Compound & System & Method & Remark & Result \\
\hline
Ta at the [001] Σ13 (320) symmetric tilt grain boundary in fcc Cu & Cu substitutional site, 2.7 Å off the boundary plane, 1 solute/0.69 nm² & r2SCAN & this method missed its lab check & solute segregation energy, referenced to a substitutional site in bulk Cu (negative values favour segregation) -0.22 eV \\
Cr at the Cu(111)/TaN(0001) coincidence interface with N-terminated WC-type TaN & Cu-site substitutional solute 0.3 Å off the interface plane, 1 solute per 0.66 nm², 4:3 surface-cell ratio, 30° in-plane rotation, TaN under -0.6% and -0.6% strain & r2SCAN & not checked against measurements; an idealized interface, with no sites tried inside the TaN; the two sides sheared, so it depends on the coverage & solute segregation energy, referenced to a substitutional site in bulk Cu (negative values favour segregation) -1.31 eV \\
interfacial Au in the Cu(111)/SiO2(0001) coincidence interface (crystalline SiO2, α-quartz structure, O-terminated) & on the most strongly compressed Cu site, 0.66 nm²/solute, 4:1 matched surface cells, rotated 0°, SiO2 strained by 2.8%/2.8% & r2SCAN & not checked against measurements; an idealized interface, with no sites tried inside the SiO2 & solute segregation energy, referenced to a substitutional site in bulk Cu (negative values favour segregation) 0.14 eV \\
Cr at the coincidence interface of Cu(111) with bcc Ta(110) & substituting on the most open Cu site, one solute atom per 0.78 nm², matched at 14:10 surface cells, rotated by 10.2°, Ta strained by 3.1% and -2.7% & r2SCAN & not checked against measurements; an idealized interface, with no sites tried inside the Ta & solute segregation energy, referenced to a substitutional site in bulk Cu (negative values favour segregation) -0.23 eV \\
Ta solute at the Cu(111)∥BLG coincidence-lattice interface & interfacial area of 0.66 nm² per solute, 12:13 surface-cell matching, rotated 16.1°, strains of -1.5% and -1.5% applied to the graphene & RPBE+D4 & not checked against measurements; an idealized interface, with no sites tried inside the graphene & min E_seg vs. substitutional solute in bulk Cu (E_seg < 0: segregation favored) -0.19 eV \\
Ar at the Cu/β-Si3N4 coincidence phase boundary, (111) plane of Cu against (0001) plane of β-Si3N4 & Cu-site substitutional solute 0.6 Å off the interface plane, 1 solute per 0.50 nm², 9:1 surface-cell ratio, 0° in-plane rotation, Si3N4 under -0.3% and -0.3% strain & r2SCAN & not checked against measurements; an idealized interface, with no sites tried inside the Si3N4 & solute segregation energy, referenced to a substitutional site in bulk Cu (negative values favour segregation) -0.97 eV \\
Ti at the coincidence interface of Cu(111) with W(110) & one solute atom per 1.11 nm², matched at 10:8 surface cells, rotated by 5.3°, W strained by -0.3% and -2.3% & r2SCAN & not checked against measurements; an idealized interface, with no sites tried inside the W & min E_seg vs. substitutional solute in bulk Cu (E_seg < 0: segregation favored) -0.55 eV \\
argon at the coincidence-lattice interface between the (111) face of Cu and the (0001) face of Ru & 0.72 nm² of interface per solute atom, supercell with 13:12 surface cells, rotation angle 16.1°, in-plane strains in Ru of -2.7% and -2.7% & PBEsol & not checked against measurements; an idealized interface, with no sites tried inside the Ru & min E_seg vs. substitutional solute in bulk Cu (E_seg < 0: segregation favored) -0.51 eV \\
Na at the Cu/TiN coincidence phase boundary with (111) planes facing each other and N-terminated TiN & Cu-site substitutional solute 0.8 Å off the interface plane, 1 solute per 0.66 nm², 4:3 surface-cell ratio, 30° in-plane rotation, TiN under -2.4% and -2.4% strain & r2SCAN & not checked against measurements; an idealized interface, with no sites tried inside the TiN; the two sides sheared, so it depends on the coverage & solute segregation energy, referenced to a substitutional site in bulk Cu (negative values favour segregation) -1.25 eV \\